First-principles data

As measured, La2Sn2O7 (Fd-3m) has an optical gap of 3.93 eV (cubic, hydrothermal powder, 13 nm crystallites, from absorption edge, UV-vis diffuse reflectance).
Q: What does DFT (r2SCAN) give for La2Sn2O7 (Fd-3m)?
A: The calculated smallest direct gap is 3.523 eV.

Q: What does B3PW91 give for Sn3Ti2SSe9 (P3m1)?
A: The calculated smallest direct gap is 1.284 eV.

Task: estimate the GW (G₀W₀@HSE06) result for ZrPtS4 (P2/m) (+0.5% uniaxial strain along [001]).
Answer: calculated smallest direct gap 2.150 eV

Q: What does evGW@r2SCAN give for antifluorite Rb2O (Fm-3m) (at 1 GPa)?
A: The calculated smallest direct gap is 4.448 eV.

Q: What does HSEsol+SOC give for C6H5I2N (P212121) (+2% biaxial strain in the (010) plane)?
A: The calculated smallest direct gap is 3.749 eV.

Q: What does hybrid DFT (HSE06) give for GaAl4As4Sb (Imm2) (+1.5% biaxial strain in the (001) plane, other dimensions held)?
A: The calculated smallest direct gap is 1.582 eV, the energy relative to the unstrained cell is 5.220 meV/atom and the mean in-plane stress, positive in tension is 2.371 GPa.

Q: What does hybrid DFT (HSE06) give for Hg2GeSiP4 (I-4)?
A: The calculated smallest direct gap is 1.465 eV.

Q: What does hybrid DFT (HSE06) give for SbB4N5 (I-4)?
A: The calculated smallest direct gap is 1.223 eV and the hole mass (harmonic mean over directions) is 1.149 m_e.

Task: estimate the GW (G₀W₀@PBEsol) result for C14H8O2 (P21/c).
Answer: calculated smallest direct gap 4.731 eV

Task: estimate the hybrid DFT (HSE06) result for In3GaAl4SbAs7 (Pm) (+1.2% biaxial strain in the (100) plane).
Answer: calculated smallest direct gap 0.754 eV, energy relative to the unstrained cell 2.526 meV/atom and mean in-plane stress, positive in tension 1.351 GPa

Task: estimate the MN15 result for LiS (P63/mmc).
Answer: calculated smallest direct gap 4.452 eV

Q: What does evGW0@r2SCAN give for AuGaCl4 (I-4)?
A: The calculated smallest direct gap is 4.685 eV.

Q: What does HISS give for C11H17NO3 (P1)?
A: The calculated smallest direct gap is 6.357 eV.

Task: estimate the GW (G₀W₀@r2SCAN) result for CsGeSbCl6 (P312).
Answer: calculated smallest direct gap 5.001 eV

Q: What does MS1 give for Hg2Pb3SnS6 (P3m1)?
A: The calculated smallest direct gap is 0.618 eV.

Q: What does hybrid DFT (HSE06) give for BeCd3Se2Te2 (Pmm2) (on the lattice of BeHg3Se2Te2)?
A: The calculated smallest direct gap is 1.466 eV and the median energy of the optical transitions is 5.494 eV.

Q: What does HSE06+D3(BJ) give for C14H4Te12 (P-1) (at 3 GPa) (remark: doubtful)?
A: The calculated smallest direct gap is 0.674 eV.

Task: estimate the DFT (LDA) result for As4Se2S3 (C2/c) (-3.6% uniaxial strain along [100], other dimensions held).
Answer: calculated smallest direct gap 0.604 eV

Task: estimate the PBE0 result for MgSnO3 (P4mm).
Answer: calculated smallest direct gap 3.642 eV

Q: What does RS-DDH give for SrBiSbB2O7 (R3)?
A: The calculated smallest direct gap is 4.623 eV.

Q: What does LC-ωPBE give for C11H24Cl6Al2Te2 (P-1)?
A: The calculated smallest direct gap is 10.54 eV.

Q: What does hybrid DFT (HSE06) give for AlIn5As6 (P31m)?
A: The calculated smallest direct gap is 0.808 eV.

Task: estimate the DFT-PBEsol result for MgCd4Zn3Te8 (P3m1).
Answer: calculated smallest direct gap 0.704 eV

Task: estimate the HSE06+D3 result for C14H14Cl2N2O4Pt (C2/c) (at 4.5 GPa).
Answer: calculated smallest direct gap 3.448 eV

Task: estimate the DFT-PBEsol result for ordered AlP0.5As0.5 (R3m) (remark: doubtful: it relaxed to a cell whose proportions differ from the given one's by over 8%).
Answer: calculated smallest direct gap 2.123 eV

Q: What does r2SCAN+rVV10 give for stannite CuMn2InSe4 (-1% uniaxial strain along [110])?
A: The calculated smallest direct gap is 1.206 eV.

Q: What does hybrid DFT (HSE06) give for Cs4RbKP2 (P-6m2)?
A: The calculated smallest direct gap is 0.840 eV.

Task: estimate the HSE06+D3(BJ) result for C3H6N8 (P-1) (at 4 GPa).
Answer: calculated smallest direct gap 5.224 eV

Task: estimate the HSE06+D3(BJ) result for C4H8N10O8 (P-1) (at 1 GPa) (remark: doubtful: the cell isn't fully relaxed).
Answer: calculated smallest direct gap 3.904 eV and hole mass (harmonic mean over directions) 7.843 m_e

Task: estimate the DFT (r2SCAN) result for SrPb5Te6 (C2/m).
Answer: calculated smallest direct gap 1.421 eV

Task: estimate the hybrid DFT (HSE06) result for SrAgTeI (P4/nmm).
Answer: calculated smallest direct gap 1.169 eV and hole mass (harmonic mean over directions) 1.176 m_e

Q: What does GW (G₀W₀@r2SCAN) give for CdB2O4 (I4/m) (-3.6% uniaxial strain along [001])?
A: The calculated smallest direct gap is 5.825 eV.